DFT results

| Compound | Case | Theory | Remark | (+2/+1) charge transition level above the a-Al2O3 VBM [eV] | Energy from the +2/+1 transition level up to the amorphous Al2O3 CBM [eV] | (+2/+1) charge transition level above the a-SiO2 VBM [eV] | Energy from the +2/+1 transition level up to the amorphous SiO2 CBM [eV] |
|---|---|---|---|---|---|---|---|
| an O vacancy near the interface of amorphous Al2O3 on amorphous SiO2 | 5.4 Å into the amorphous Al2O3 from interface 2, at a site bonded to 2 Al | HSE06 hybrid DFT | one site in one model; a metastable level; the glass itself may hold the carrier; a nearby site is lower; a lower state of another sort isn't counted; includes a wider rearrangement of the stack; not converged with the cell's size; a lower structure may be missing; this method missed its lab check | 5.00 | 0.44 | 5.49 | 1.98 |